formula, symmetry, theory, result
Ga2SrSe4, No. 97, r2SCAN, highest Γ-point phonon frequency without LO–TO splitting 289 cm^-1; wavenumber of the most intense infrared absorption band 217 cm^-1; relative contribution of the strongest band to the total infrared intensity 44 %; IR intensity of the strongest mode 635 km/mol per formula unit; total IR intensity per unit volume 7.54 km/mol per Å³
LiCaAs, P4/nmm, r2SCAN+rVV10, highest Γ-point phonon frequency without LO–TO splitting 419 cm^-1; frequency ω of the phonon with the highest Raman intensity 366 cm^-1; Raman efficiency of the most intense line above 50 cm⁻¹ 348.1 10⁻⁹ per cm and steradian; total Raman scattering efficiency above 50 cm⁻¹ (excluding LO modes) 1392.5 10⁻⁹ per cm and steradian; contribution of the strongest Raman mode to the total peak area above 50 cm⁻¹ (without longitudinal optical modes) 25 %
Pd3LaSi2, No. 191, r2SCAN, highest Γ-point phonon frequency without LO–TO splitting 335 cm^-1; wavenumber of the softest optical phonon 35 cm^-1; frequency of La vibrating in phase with its periodic images 86 cm^-1
LaY2Ni2, Cmmm, r2SCAN, highest Γ-point phonon frequency without LO–TO splitting 163 cm^-1; wavenumber of the softest optical phonon 58 cm^-1; frequency of La vibrating in phase with its periodic images 74 cm^-1
BeIrGdH2, No. 194, r2SCAN, highest Γ-point phonon frequency without LO–TO splitting 1995 cm^-1; wavenumber of the softest optical phonon 78 cm^-1; frequency of H vibrating in phase with its periodic images 1285 cm^-1
BiAgSBr2, No. 63, r2SCAN+D4, highest Γ-point phonon frequency without LO–TO splitting 278 cm^-1; frequency ω of the phonon with the highest Raman intensity 269 cm^-1; area of the most intense Raman band as a percentage of the total spectral area 35 %
KBeSb, P63/mmc, r2SCAN, highest Γ-point phonon frequency without LO–TO splitting 497 cm^-1; wavenumber of the most intense infrared absorption band 497 cm^-1; relative contribution of the strongest band to the total infrared intensity 84 %; IR intensity of the strongest mode 667 km/mol per formula unit; total IR intensity per unit volume 9.50 km/mol per Å³
Cs2SrHgBr6, I4/m, r2SCAN+rVV10, highest Γ-point phonon frequency without LO–TO splitting 171 cm^-1; frequency ω of the phonon with the highest Raman intensity 171 cm^-1; Raman efficiency of the most intense line above 50 cm⁻¹ 174.1 10⁻⁹ per cm and steradian; total Raman scattering efficiency above 50 cm⁻¹ (excluding LO modes) 466.0 10⁻⁹ per cm and steradian; contribution of the strongest Raman mode to the total peak area above 50 cm⁻¹ (without longitudinal optical modes) 37 %
IrNa3H6, No. 14, r2SCAN, highest Γ-point phonon frequency without LO–TO splitting 2191 cm^-1; wavenumber of the most intense infrared absorption band 1812 cm^-1; relative contribution of the strongest band to the total infrared intensity 30 %; IR intensity of the strongest mode 2606 km/mol per formula unit; total IR intensity per unit volume 82.05 km/mol per Å³
WO2F2, No. 63, r2SCAN+rVV10, highest Γ-point phonon frequency without LO–TO splitting 834 cm^-1; position of the strongest Raman peak between 120 and 400 cm⁻¹ 327 cm^-1; absolute Raman efficiency of the dominant line in the 120–400 cm⁻¹ window 534.6 10⁻⁹ per cm and steradian; total Raman scattering efficiency in the 120–400 cm⁻¹ range (excluding LO modes) 1163.8 10⁻⁹ per cm and steradian; area of the most intense Raman band in the 120–400 cm⁻¹ range as a percentage of the full-spectrum area 11 %
LiN, No. 175, r2SCAN, highest Γ-point phonon frequency without LO–TO splitting 1551 cm^-1; wavenumber of the softest optical phonon 171 cm^-1; RMS phonon frequency 559 cm^-1
BaPtS6, R-3, r2SCAN, highest Γ-point phonon frequency without LO–TO splitting 494 cm^-1; frequency ω of the phonon with the highest Raman intensity 329 cm^-1; Raman efficiency of the most intense line above 50 cm⁻¹ 29687.8 10⁻⁹ per cm and steradian; total Raman scattering efficiency above 50 cm⁻¹ (excluding LO modes) 93873.4 10⁻⁹ per cm and steradian; contribution of the strongest Raman mode to the total peak area above 50 cm⁻¹ (without longitudinal optical modes) 32 %
RbPtTl4Te2, P4/mmm, r2SCAN+rVV10, highest Γ-point phonon frequency without LO–TO splitting 115 cm^-1; wavenumber of the softest optical phonon 27 cm^-1; frequency of Rb vibrating in phase with its periodic images 55 cm^-1
Sr(OCN)2, Fdd2, r2SCAN, highest Γ-point phonon frequency without LO–TO splitting 2259 cm^-1; position of the strongest infrared absorption line in the range 1800 to 2500 cm⁻¹ 2251 cm^-1; relative contribution of the most intense infrared peak in the range 1800–2500 cm⁻¹ to the total intensity of the whole spectrum 47 %; IIR of the most intense line in the range 1800–2500 cm⁻¹ 1672 km/mol per formula unit; volume-normalized sum of IR mode intensities from 1800 to 2500 cm⁻¹ 26.77 km/mol per Å³
Li3NiIr3Si, R-3m, r2SCAN, highest Γ-point phonon frequency without LO–TO splitting 556 cm^-1; wavenumber of the softest optical phonon -38 cm^-1
NaBO2, No. 167, r2SCAN, highest Γ-point phonon frequency without LO–TO splitting 1582 cm^-1; position of the strongest Raman peak between 120 and 400 cm⁻¹ 136 cm^-1; absolute Raman efficiency of the dominant line in the 120–400 cm⁻¹ window 4.1 10⁻⁹ per cm and steradian; total Raman scattering efficiency in the 120–400 cm⁻¹ range (excluding LO modes) 11.2 10⁻⁹ per cm and steradian; area of the most intense Raman band in the 120–400 cm⁻¹ range as a percentage of the full-spectrum area 6 %
Pb(OH)I, Pnma, r2SCAN, highest Γ-point phonon frequency without LO–TO splitting 3721 cm^-1; frequency ω of the phonon with the highest Raman intensity 51 cm^-1; Raman efficiency of the most intense line above 50 cm⁻¹ 997.2 10⁻⁹ per cm and steradian; total Raman scattering efficiency above 50 cm⁻¹ (excluding LO modes) 2994.2 10⁻⁹ per cm and steradian; contribution of the strongest Raman mode to the total peak area above 50 cm⁻¹ (without longitudinal optical modes) 33 %
Rb2N3Cl, No. 139, r2SCAN, highest Γ-point phonon frequency without LO–TO splitting 2127 cm^-1; position of the strongest Raman peak between 120 and 400 cm⁻¹ 178 cm^-1; absolute Raman efficiency of the dominant line in the 120–400 cm⁻¹ window 349.3 10⁻⁹ per cm and steradian; total Raman scattering efficiency in the 120–400 cm⁻¹ range (excluding LO modes) 349.3 10⁻⁹ per cm and steradian; area of the most intense Raman band in the 120–400 cm⁻¹ range as a percentage of the full-spectrum area 66 %
KInMo2O8, P-3m1, r2SCAN, highest Γ-point phonon frequency without LO–TO splitting 984 cm^-1; position of the strongest Raman peak between 120 and 400 cm⁻¹ 319 cm^-1; absolute Raman efficiency of the dominant line in the 120–400 cm⁻¹ window 112.3 10⁻⁹ per cm and steradian; total Raman scattering efficiency in the 120–400 cm⁻¹ range (excluding LO modes) 274.2 10⁻⁹ per cm and steradian; area of the most intense Raman band in the 120–400 cm⁻¹ range as a percentage of the full-spectrum area 23 %
Mo2LaCsO8, No. 126, r2SCAN, highest Γ-point phonon frequency without LO–TO splitting 940 cm^-1; absolute Raman efficiency of the dominant line in the 120–400 cm⁻¹ window 118.7 10⁻⁹ per cm and steradian; total Raman scattering efficiency in the 120–400 cm⁻¹ range (excluding LO modes) 423.4 10⁻⁹ per cm and steradian; area of the most intense Raman band in the 120–400 cm⁻¹ range as a percentage of the full-spectrum area 13 %
SiNBr, Pca21, r2SCAN+rVV10, highest Γ-point phonon frequency without LO–TO splitting 980 cm^-1; position of the strongest Raman peak between 120 and 400 cm⁻¹ 186 cm^-1; absolute Raman efficiency of the dominant line in the 120–400 cm⁻¹ window 332.5 10⁻⁹ per cm and steradian; total Raman scattering efficiency in the 120–400 cm⁻¹ range (excluding LO modes) 350.8 10⁻⁹ per cm and steradian; area of the most intense Raman band in the 120–400 cm⁻¹ range as a percentage of the full-spectrum area 54 %
monoclinic ScOF, -, r2SCAN, highest Γ-point phonon frequency without LO–TO splitting 677 cm^-1; position of the strongest Raman peak between 120 and 400 cm⁻¹ 359 cm^-1; absolute Raman efficiency of the dominant line in the 120–400 cm⁻¹ window 61.3 10⁻⁹ per cm and steradian; total Raman scattering efficiency in the 120–400 cm⁻¹ range (excluding LO modes) 172.4 10⁻⁹ per cm and steradian; area of the most intense Raman band in the 120–400 cm⁻¹ range as a percentage of the full-spectrum area 21 %
Li5SrPt, P4/mmm, r2SCAN, highest Γ-point phonon frequency without LO–TO splitting 404 cm^-1; wavenumber of the softest optical phonon 32 cm^-1; frequency of Sr vibrating in phase with its periodic images 49 cm^-1
Ba9H4F14, No. 107, r2SCAN, highest Γ-point phonon frequency without LO–TO splitting 861 cm^-1; position of the strongest Raman peak between 700 and 1400 cm⁻¹ 781 cm^-1; absolute Raman efficiency of the dominant line in the 700–1400 cm⁻¹ window 37.0 10⁻⁹ per cm and steradian; total Raman scattering efficiency in the 700–1400 cm⁻¹ range (excluding LO modes) 60.8 10⁻⁹ per cm and steradian; area of the most intense Raman band in the 700–1400 cm⁻¹ range as a percentage of the full-spectrum area 37 %
PtLi2H2, No. 71, r2SCAN, highest Γ-point phonon frequency without LO–TO splitting 2118 cm^-1; wavenumber of the softest optical phonon 286 cm^-1; ν(H) with the other atoms fixed 1208 cm^-1
hexagonal YO3H3, -, r2SCAN, highest Γ-point phonon frequency without LO–TO splitting 3800 cm^-1; wavenumber of the most intense infrared absorption band 167 cm^-1; relative contribution of the strongest band to the total infrared intensity 44 %; IR intensity of the strongest mode 1377 km/mol per formula unit; total IR intensity per unit volume 51.80 km/mol per Å³
Ga2Mg2Lu, No. 139, r2SCAN, highest Γ-point phonon frequency without LO–TO splitting 318 cm^-1; wavenumber of the softest optical phonon 91 cm^-1; frequency of Lu vibrating in phase with its periodic images 66 cm^-1
NbP2, C2/m, r2SCAN, highest Γ-point phonon frequency without LO–TO splitting 440 cm^-1; wavenumber of the softest optical phonon 175 cm^-1; RMS phonon frequency 282 cm^-1
ZnNaAs, No. 194, r2SCAN, highest Γ-point phonon frequency without LO–TO splitting 257 cm^-1; frequency ω of the phonon with the highest Raman intensity 257 cm^-1; Raman efficiency of the most intense line above 50 cm⁻¹ 3480.9 10⁻⁹ per cm and steradian; total Raman scattering efficiency above 50 cm⁻¹ (excluding LO modes) 3481.5 10⁻⁹ per cm and steradian; contribution of the strongest Raman mode to the total peak area above 50 cm⁻¹ (without longitudinal optical modes) 100 %
Rh2HoSi2, No. 139, r2SCAN, highest Γ-point phonon frequency without LO–TO splitting 461 cm^-1; wavenumber of the softest optical phonon 109 cm^-1; RMS phonon frequency 255 cm^-1
RbICl2, No. 166, r2SCAN+rVV10, highest Γ-point phonon frequency without LO–TO splitting 265 cm^-1; position of the strongest Raman peak between 120 and 400 cm⁻¹ 265 cm^-1; absolute Raman efficiency of the dominant line in the 120–400 cm⁻¹ window 736.3 10⁻⁹ per cm and steradian; total Raman scattering efficiency in the 120–400 cm⁻¹ range (excluding LO modes) 736.3 10⁻⁹ per cm and steradian; area of the most intense Raman band in the 120–400 cm⁻¹ range as a percentage of the full-spectrum area 34 %
Al2Pd2La, No. 129, r2SCAN, highest Γ-point phonon frequency without LO–TO splitting 295 cm^-1; wavenumber of the softest optical phonon 61 cm^-1; frequency of La vibrating in phase with its periodic images 95 cm^-1